DFT results

HSE06 on r2SCAN geometries run on amorphous oxide with a metal composition of In:Ga:Zn = 1:2:1, O atom (bonded to 2 Ga and 1 Zn; 3.56 Å from the defect) at an O vacancy holding one H (charge +1; as H on metal; the missing O was bonded to 1 In and 2 Ga; nearest metals Ga at 1.8 Å, Ga at 2.2 Å, In at 3.3 Å, In at 3.4 Å and Ga at 3.5 Å) (remark: such values missed their lab check; a learned potential made the glass) finished: ¹⁷O quadrupolar coupling constant C_Q = 5.47 MHz
DFT (r2SCAN) run on Mo (#229), Al-P complex formed by replacing two Mo atoms with one Al and one P, periodic simulation cell of 108 sites (remark: not checked against measurements; may not be converged with the k-mesh; only an order of magnitude, with no vibrational entropy) finished: log₁₀ K_pair at 100 °C (dilute-limit equilibrium ratio of pair concentration to the product of isolated-solute concentrations, all per host atom) = 1.8, log₁₀ K_pair at 400 °C (dilute-limit equilibrium ratio of pair concentration to the product of isolated-solute concentrations, all per host atom) = 1.7